We ran RPBE on ordered AlSb0.5As0.5 [P-4m2] and found that its mixing energy relative to AlSb and AlAs in the F-43m structure is 34.04 meV per atom.